First-principles data

Crystal & System & Method & Remark & Kinetic energy of the O along the normal (at 4.73 fs) [eV] & Kinetic energy of the O along the normal (at 10.04 fs) [eV] & Kinetic energy of the O along the normal (at 15.4 fs) [eV] & Kinetic energy of the O along the normal (at 23.35 fs) [eV] & Kinetic energy of the O along the normal (at 32.5 fs) [eV] & Kinetic energy of the O along the normal (at 44.69 fs) [eV] \\
\hline
amorphous Al$_2$O$_3$ (bare surface) & recoil ejection of O from the surface, PKA: outermost O with 2 O–Al bonds to the surface, E$_{PKA}$ = 11.21 eV, direction: outward normal, cell: 1.11 nm², temperature: 0 K, one trajectory & r2SCAN molecular dynamics & a learned potential made the glass & 9.80 & 6.80 & 4.38 & 2.90 & 2.09 & 1.42 \\